Computed values

Calculations on L12 PtCu$_{3}$ (+1% uniaxial strain along [110]) with MEAM (force field) yield an energy relative to the unstrained cell of 0.510 meV/atom and a uniaxial stress, positive in tension of 1.256 GPa.